Simulation summary

Calculations on Mg2Pd (I4/mmm) with GGA-PBEsol yield a resistivity at 300 K of 5.3 μΩ cm.
Calculations on La1 O1 Sn1 (P4/nmm, No. 129) with r²SCAN (remark: doubtful) yield a resistivity at 300 K of 60.2 μΩ cm.
Calculations on WP2 (Cmc21) with GGA-PBEsol yield a resistivity at 300 K of 35.8 μΩ cm.
Calculations on N3 Y4 (I4/mmm, No. 139) with r²SCAN yield a resistivity at 300 K of 34.0 μΩ cm.
As measured, Nb3B4 (Immm) has a resistivity of 33.5 μΩ cm (300 K). With GGA-PBEsol, we obtain for Nb3B4 (Immm) a resistivity at 300 K of 9.0 μΩ cm.
With r²SCAN, we obtain for YNi2Zn4 (I4/mmm) a resistivity at 300 K of 15.5 μΩ cm.
Calculations on Al1 Mo1 Nb2 (P42/mmc, No. 131) (on the lattice of V2MoAl) with GGA-PBEsol yield a resistivity at 300 K of 60.9 μΩ cm.
With r²SCAN, we obtain for Ag1 Cu1 (P-3m1, No. 164) a resistivity at 300 K of 3.4 μΩ cm.
Calculations on B2 Pt6 Y1 (P6/mmm, No. 191) with GGA-PBEsol yield a resistivity at 300 K of 8.3 μΩ cm.
With r²SCAN, we obtain for Nb1 Ni1 Ta1 Zn1 (P4mm, No. 99) a resistivity at 300 K of 34.5 μΩ cm.
Calculations on W3MoC4 (P-6m2) with r²SCAN yield a resistivity at 300 K of 11.9 μΩ cm.
Calculations on TiNbAl2 (P4/mmm) with r²SCAN yield a resistivity at 300 K of 18.4 μΩ cm.